| formula | case | functional | remark | transition level above valence band of Si (+1/0) [eV] | transition level below conduction band of Si (+1/0) [eV] | transition level above valence band of amorphous SiO2 (+1/0) [eV] | transition level below conduction band of amorphous SiO2 (+1/0) [eV] | transition level above valence band of Si (0/-1) [eV] | transition level below conduction band of Si (0/-1) [eV] |
|---|---|---|---|---|---|---|---|---|---|
| H_i close to the Si(111)–SiO2 boundary | Δz = 2.5 Å into Si from interface 2, 2 Si bonded in the +1 state, 1 Si in the -1 state | HSE06 | one site in one model; a metastable level; this method missed its lab check | 0.93 | 0.19 | 4.58 | 2.89 | 0.62 | 0.51 |